Calculated properties

diamond (C), H–S complex (H<sub>i</sub>–S<sub>C</sub>), charge 0, spin 1/2, about Cs symmetry, nucleus: C with 4 C at 1.52 to 1.60 Å, 2.77 Å from the atom with the most spin by DFT-HSE06 → smallest-magnitude principal value of the ¹³C hyperfine tensor 17.0 MHz, middle principal component of the carbon-13 HFC tensor (ordered by magnitude) 17.6 MHz, largest-magnitude principal value of the ¹³C hyperfine tensor 21.0 MHz, core-polarization correction to the ¹³C Fermi-contact hyperfine coupling -0.05 MHz
one Sn atom filling a single Si vacancy 3.4 Å beneath the Si/Ti-terminated (210) facet of TiSi, setting with a > c > b by RPBE on rescaled rev-vdW-DF2 geometries (remark: the same calculation in rev-vdW-DF2 missed its lab check on pure metals) → substitutional energy of Sn at the Si site (reference states: crystalline α-Sn and Si) 2.15 eV, E<sub>seg</sub> (vs. equivalent site 5.0 Å deep, negative when this site is preferred) 0.11 eV
H-terminated Si(110) with an additional 9.6 H per nm², recoil ejection of H from the surface, primary knock-on atom H in the topmost position, 1 H–Si bond to the slab, directed along the normal toward vacuum, 1.25 nm² cell, 0 K by RPBE on r2SCAN geometries (remark: the same calculation in r2SCAN missed its lab check on differences between elements' cohesive energies) → unrelaxed binding energy of H (cost of removal as a neutral atom, all atoms fixed) 3.60 eV
(101) surface of α-cristobalite SiO<sub>2</sub> with a single-silanol density of 4.9 nm⁻², etch step (*O)SiF2(CH3) + H2O(g) → *OH + SiF2(CH3)(OH)(g) (H2O breaking the last Si-O back bond), 1.63 nm² supercell by HSE06-D3(BJ)//r2SCAN+rVV10 with a CCSD(T) cluster correction (remark: r2SCAN+rVV10 missed its lab check on barriers) → reaction barrier measured from the adsorbed initial state 1.74 eV, E<sub>TS</sub> (relative to separated reactants) 1.10 eV, activation energy of the reverse reaction starting from the adsorbed products 1.36 eV